Computed values

crystal & space group & case & method & remark & cell spin magnetic moment [μ_B] & maximum atom-resolved spin moment [μ_B] \\
\hline
magnesium cadmium tin oxide MgCdSn$_2$O$_6$ & #146 & Au substitutional on Mg, sublattice concentration 1/4 & DFT (LDA) & - & 1 & 0.483 \\
potassium lanthanum titanium oxide KLaTi$_2$O$_6$ & #123 & neutral vacant K site, supercell of 40 atoms & DFT-PBEsol & doubtful & 0.273 & 0.022 \\